compound; system; method; remark; result
Ir(CH3C(O)CC(CH3)O)(cod) adsorbed on Ir(111); cod: 1,5-cyclooctadiene; RPBE//rev-vdW-DF2; the same calculation in rev-vdW-DF2 missed its lab check; formation energy referenced to solid Ir and gas-phase CH4, H2O and H2 16.17 eV
atomic B adsorbed on Mo(111); -; RPBE//rev-vdW-DF2; the same calculation in rev-vdW-DF2 missed its lab check; energy of formation from BH3(g) and H2(g) -1.04 eV
CH2CHCHCH adspecies on the Si termination of tetragonal MoSi2(112); -; r2SCAN+rVV10//rev-vdW-DF2; the same calculation in rev-vdW-DF2 missed its lab check; energy of formation from CH4(g) and H2(g) 3.68 eV
RuCp(CO) adsorbed on Ru(10-11); -; optB88-vdW//rev-vdW-DF2; the same calculation in rev-vdW-DF2 missed its lab check; formation energy referenced to solid Ru and gas-phase CH4, H2O and H2 4.87 eV
RhCl2 adsorbed on Rh(211); -; optB88-vdW//rev-vdW-DF2; the same calculation in rev-vdW-DF2 missed its lab check; ΔE_f (vs. Rh(s), HCl(g), H2(g)) -2.48 eV
substitutional Cl at the O site in low-density amorphous InGaZnO4 (ρ = 5.53 g/cm³); O site originally coordinated by Ga (1.85 Å), Zn (1.93 Å) and In (2.14 Å), E_F at the CBM, referenced to ½Cl2 and ½O2; HISS; "a learned potential made the glass; not checked against measurements; one site in one model; the ion has left its site, so it's more like an interstitial near a neutral vacancy; includes a lasting rearrangement of the glass"; energy of formation for charge state -1 1.67 eV
surface-bound Si(CH3)2(OC(CH3)(CHC(CH3)(O))) on Co(0001); -; optB88-vdW//rev-vdW-DF2; the same calculation in rev-vdW-DF2 missed its lab check; E_form using CH4, H2O, SiH4 and H2 gases as references 3.23 eV
F on O's site in amorphous In-Ga-Zn oxide (In:Ga:Zn = 2:1:1); at an O site originally bonded to Ga at 1.84 Å, Zn at 1.86 Å, In at 2.14 Å, Fermi level at the conduction band minimum, against ½F2 and ½O2; HISS; "a learned potential made the glass; not checked against measurements; one site in one model; in a larger cell the conduction band may take its electrons; includes a lasting rearrangement of the glass"; energy of formation for charge state -1 0.59 eV
C2 on N-terminated ε-TaN(10-11); -; rev-vdW-DF2; this method missed its lab check; energy of formation from CH4(g) and H2(g) 2.41 eV
CH3C(CH2)NC on the Ni/Si-terminated (111) surface of NiSi; -; rev-vdW-DF2; "this method missed its lab check; the surface itself rearranges"; ΔE_f (vs. CH4(g), NH3(g), H2(g)) 3.97 eV